Computed values

* Ru2Al3 [No. 139]: DFT-PBE density of states within about 0.2 eV of the Fermi level 0.270 states/eV per atom
* LiZrNbCu (010) [No. 25], 6.5 Å film: DFT-r2SCAN density of states within about 0.2 eV of the Fermi level 0.925 states/eV per atom
* 1T-PtSe2 [P-3m1]: DFT-PBE density of states within about 0.2 eV of the Fermi level 0.230 states/eV per atom
* δ-TiH2: DFT-PBEsol density of states within about 0.2 eV of the Fermi level 0.580 states/eV per atom, mean Fermi velocity 1.907 10⁵ m/s
* PbGeCTe [No. 156]: rev-vdW-DF2 density of states within about 0.2 eV of the Fermi level 0.241 states/eV per atom, mean Fermi velocity 12.14 10⁵ m/s
* LiAg2Cd (110) [No. 225], 4.6 Å film: DFT-r2SCAN (remark: doubtful) density of states within about 0.2 eV of the Fermi level 0.351 states/eV per atom
* NiSi2 [Fm-3m], (111) surface, 15.6 Å film: PW91 density of states within about 0.2 eV of the Fermi level 0.323 states/eV per atom
* TaNb2C3 (10-10) [No. 164], 8.2 Å film: DFT-PBE density of states within about 0.2 eV of the Fermi level 0.368 states/eV per atom